Crystal & System & Method & Remark & ²⁷Al Fermi contact coupling A_iso [MHz] & ²⁷Al anisotropic hyperfine constant b (A∥ = a + 2b) [MHz] \\
\hline
wurtzite AlN & Hf(Al)–Zr(Al) complex, charge +1, spin 1/2, about C1 symmetry, nucleus: Al with 4 N at 1.86 to 1.90 Å, 5.4 Å from the atom with the most spin & PBEsol on HSE06 geometries & the isotropic part lacks core polarization & 18.9 & 0.80 \\